Computed values

pristine Mo(110), surface Mo atom (bonded to 10 Mo, and to C of the adsorbate; level with the adsorbate-free surface's top heavy atom; one of 2 alike) beside intact adsorbed thiophene, at a coverage of 0.89/nm² by PBEsol ΔSCF on r2SCAN+rVV10 geometries (remark: its lab check passed, but had no case like this; at best metastable, as a reacted form is lower) → Mo 3d5/2 binding energy (referenced to the Fermi level, calibrated to one measured line) 227.73 eV, Mo 3d5/2 core-level shift with respect to the substrate line -0.17 eV